First-principles data

## TiMoGe in Pnma, at 5 GPa
LAK results
density of states within about 0.4 eV of the Fermi energy: 0.457 states/eV per atom

## ordered In$_{3}$P$_{0.5}$Sb$_{1.5}$Bi in Cm, +2% [001] uniaxial strain
DFT-PBEsol results
density of states within about 0.4 eV of the Fermi energy: 0.104 states/eV per atom
strain energy per atom: 1.831 meV/atom
axial stress under uniaxial loading (tensile positive): 0.908 GPa